DFT results

Calculations on C_O with an additional H near the a-SiO2/a-InGaZnO4 interface, model 2 (1.9 Å from interface 1 on the amorphous InGaZnO4 side) with HSE (remark: one site in one model; one charge is only metastable; the glass itself may hold the carrier; the passivant doesn't stay bonded at the defect; includes a wider rearrangement of the stack; an unsure charge correction; its depth differs with its charge; this method missed its lab check) yield a (+7/+5) charge transition level above the a-InGaZnO4 VBM of 3.23 eV and a (+7/-1) charge transition level above the a-InGaZnO4 VBM of 2.85 eV.